{"compound": "an O vacancy with added H near the interface of amorphous HfO2 on amorphous SiO2 (model 2)", "system": "0.3 Å into the amorphous HfO2 from interface 1", "method": "r2SCAN", "remark": "one site in one model; the glass itself may hold the carrier; the same calculation in HSE06 missed its lab check", "ε(+1/-1) − E_VBM, a-HfO₂ [eV]": 3.58}
{"compound": "interstitial O near the interface of amorphous HfO2 on amorphous Al2O3", "system": "3.2 Å into the amorphous HfO2 from interface 2, bonded to 1 Al + 1 Hf + 1 O at charge +2, bonded to 1 Al + 2 Hf at charge -2", "method": "TASK", "remark": "one site in one model; a metastable level in HSE06; the glass itself may hold the carrier; its depth differs with its charge; the same calculation in HSE06 missed its lab check", "ε(-1/-2) − E_VBM, a-HfO₂ [eV]": 0.61}
{"compound": "V_O defect in the interface region of HfO₂ on GaAs(110)", "system": "0.0 Å into the GaAs from interface 1, the upper (110) face of GaAs against HfO2, at a site bonded to 1 Ga + 1 Hf", "method": "HSE06", "remark": "one site in one model; one charge is only metastable; this method missed its lab check", "ε(+1/0) − E_VBM, a-HfO₂ [eV]": 3.36, "conduction band minimum of amorphous HfO₂ minus the (+1/0) charge transition level [eV]": 2.19}
{"compound": "an O vacancy near the interface of amorphous HfO2 on monolayer WSe2", "system": "2.5 Å into the amorphous HfO2 from interface 1, at a site bonded to 3 Hf", "method": "HSE06+D3(BJ)", "remark": "one site in one model; one charge is only metastable; the defect moves or rebonds away from this site; a lower structure may be missing; this method missed its lab check", "ε(+2/0) − E_VBM, a-HfO₂ [eV]": 4.27, "conduction band minimum of amorphous HfO₂ minus the (+2/0) charge transition level [eV]": 1.29}
{"compound": "C_i point defect near the interface of a-HfO₂ on a-InGaZn₄O₇", "system": "4.3 Å into the amorphous HfO2 from interface 1, bonded to 3 O at charge +4, bonded to 1 Hf + 2 O at charge +2", "method": "HSE06", "remark": "one site in one model; one charge is only metastable; includes a wider rearrangement of the stack; not converged with the cell's size; this method missed its lab check", "ε(+4/+2) − E_VBM, a-HfO₂ [eV]": 3.08, "conduction band minimum of amorphous HfO₂ minus the (+4/+2) charge transition level [eV]": 2.47}